According to DFT-LDA, CdZnTe2 (P-4m2) has a formation energy of -0.39 eV atom⁻¹. At the PBE+D3(BJ) level, Al₃B₅N₈ (P3m1) (at 0.5 GPa) shows an electronic DOS in a window of about ±0.4 eV centered on the Fermi energy of 0.175 states/eV per atom.